DFT results

With GGA-PBEsol, we obtain for AuCuAl2O4 (P-6m2, hexagonal) (at 4 GPa) (remark: without LO-TO splitting) a highest optical phonon frequency at Γ of 822 cm⁻¹. Calculations on Na2ThBrCl5 (Cm, monoclinic) with HSE06+D3(BJ) yield an atomic volume of 28.2 Å3/atom.